First-principles data

a-InGaZnO4 obtained at a quenching rate of 270 K ps⁻¹, O atom (bonded to 2 In and 2 Zn; to 1 In and 2 Zn without the defect; 1.89 Å from the defect) at an O vacancy (charge 0; the missing O was bonded to 1 In, 1 Ga and 2 Zn; nearest metals Zn at 1.7 Å, Zn at 1.7 Å, Ga at 1.7 Å, In at 2.4 Å and In at 3.4 Å) by r2SCAN (remark: such values missed their lab check; a learned potential made the glass; includes a lasting rearrangement of the glass) -> ¹⁷O NMR quadrupolar coupling parameter C_Q -2.06 MHz, quadrupolar asymmetry parameter η_Q 0.49